Computed values

Compound  Case  Method  Remark  Binding energy of occupied level 43, counted from the highest, with levels of like energy grouped [eV]
gaseous NiCl2(thf)  name: dichloro(tetrahydrofuran)nickel  G0W0@ωB97X-D3(BJ)//ωB97X-D3(BJ)  not checked against measurements  33.2